DFT results

Task: estimate the DFT-PBEsol result for ScNa3O3 (Pm-3m).
Answer: mean atomic volume 12.7 Å^3/atom

Q: What does SevenNet-l3i5 (machine-learned potential) give for IrMn3Sc2 (R-3m)?
A: The E_form is -0.41 eV atom⁻¹.